Simulation summary

With r2SCAN, we obtain for monoclinic iron(II) pyrophosphate in C2/m (+1% uniaxial strain along [010]) a net magnetic moment μ of 0.7 Bohr magnetons per atom. With MGGAC, we obtain for tetragonal VTiO4 in I41md (+1% uniaxial strain along [100]) a net magnetic moment μ of 0.2 Bohr magnetons per atom. With r2SCAN, we obtain for rhombohedral TiCrMn2S6 in R3 (remark: not the ground state) a net magnetic moment μ of 1.2 Bohr magnetons per atom. Calculations on trigonal MnMgTeO6 in P312 (at 2 GPa) with mTASK (remark: not the ground state) yield a net magnetic moment μ of 0.3 Bohr magnetons per atom.